{"formula": "GeSn9", "sg": "R3m, rhombohedral", "case": "ε_biax = +3% in the (0001) plane, all other strains zero", "xc": "PBEsol", "min. optical phonon freq. at Γ (imag. as negative) [cm^-1]": 25.56}
{"formula": "ZrCoZn", "sg": "Cmcm, orthorhombic", "case": "+1.6% [001] uniaxial strain, lateral dimensions fixed", "xc": "r2SCAN", "min. optical phonon freq. at Γ (imag. as negative) [cm^-1]": 131.9}
{"formula": "hexagonal Pd2Ge", "sg": "P-62m, hexagonal", "case": "ε_biax = +3% in the (0001) plane, all other strains zero", "xc": "SevenNet-l3i5 (machine-learned potential)", "min. optical phonon freq. at Γ (imag. as negative) [cm^-1]": 18.68}
{"formula": "CrIn4", "sg": "Im-3m", "xc": "r2SCAN", "min. optical phonon freq. at Γ (imag. as negative) [cm^-1]": 42.41}
{"formula": "Ni7Cu", "sg": "Fm-3m, cubic", "case": "same cell size and shape as Ni7Ag", "xc": "HSE06", "min. optical phonon freq. at Γ (imag. as negative) [cm^-1]": 130.2}
{"formula": "Ga3AlPAs3", "sg": "Pmm2, orthorhombic", "xc": "MACE-MPA-0 (machine-learned potential)", "min. optical phonon freq. at Γ (imag. as negative) [cm^-1]": 69.82}
{"formula": "MgSnP2O8", "sg": "C2/m, monoclinic", "case": "-0.5% (100) biaxial strain", "xc": "r2SCAN", "min. optical phonon freq. at Γ (imag. as negative) [cm^-1]": 157.9, "direction-averaged optical dielectric constant": 2.890, "directionally averaged long-wavelength refractive index": 1.700}
{"formula": "NbVFe", "sg": "Imma, orthorhombic", "case": "same cell size and shape as NbMnFe", "xc": "PBEsol", "min. optical phonon freq. at Γ (imag. as negative) [cm^-1]": 137.8}
{"formula": "TiSi3O8", "sg": "Cmmm, orthorhombic", "xc": "PBEsol", "min. optical phonon freq. at Γ (imag. as negative) [cm^-1]": 136.3, "average lattice thermal conductivity at 300 K [W/mK]": 23.62, "κ_l,avg (300 K, no isotope scattering) [W/mK]": 23.84}
{"formula": "Zn3SSeTe", "sg": "Imm2, orthorhombic", "xc": "PET-OMat-S (machine-learned potential)", "min. optical phonon freq. at Γ (imag. as negative) [cm^-1]": 53.87}
{"formula": "TiAgF6", "sg": "P-1", "case": "+1% biaxial strain in the (001) plane", "xc": "PBEsol", "min. optical phonon freq. at Γ (imag. as negative) [cm^-1]": 67.74}
{"formula": "Sr2CrO2Cl2", "sg": "I4/mmm", "xc": "SevenNet-l3i5 (machine-learned potential)", "remark": "not the ground state", "min. optical phonon freq. at Γ (imag. as negative) [cm^-1]": 78.58}
{"formula": "Cd3ZnS3Te", "sg": "Pm, monoclinic", "case": "-0.5% (010) biaxial strain", "xc": "HSE06", "min. optical phonon freq. at Γ (imag. as negative) [cm^-1]": 43.78}
{"formula": "CoCuAl", "sg": "I4mm, tetragonal", "xc": "PBEsol", "min. optical phonon freq. at Γ (imag. as negative) [cm^-1]": 210.4}
{"formula": "AgGaSiSe4", "sg": "I-4, tetragonal", "xc": "r2SCAN", "min. optical phonon freq. at Γ (imag. as negative) [cm^-1]": 47.49, "direction-averaged optical dielectric constant": 6.540, "directionally averaged long-wavelength refractive index": 2.557, "n_e − n_o": -0.007}
{"formula": "BaCuAlSi2", "sg": "I-4m2, tetragonal", "case": "+1.6% [001] uniaxial strain, lateral dimensions fixed", "xc": "HSE06", "min. optical phonon freq. at Γ (imag. as negative) [cm^-1]": -27.49}